crystal & space group & system & method & remark & ballistic Landauer conductance per unit width at μ − E$_F$ = -0.2 eV [G₀/nm] & ballistic Landauer conductance per unit width at μ − E$_F$ = -0.1 eV [G₀/nm] & ballistic Landauer conductance per unit width at μ − E$_F$ = +0.1 eV [G₀/nm] & ballistic Landauer conductance per unit width at μ − E$_F$ = +0.2 eV [G₀/nm] \\
\hline
cobalt disilicide (CoSi$_2$) & Fm$\bar{3}$m & freestanding 0.38-nm-thick (110)-oriented thin film, d = 2 ML, current parallel to [001], T = 300 K & r2SCAN & not checked against measurements & 3.58 & 3.37 & 2.72 & 2.55 \\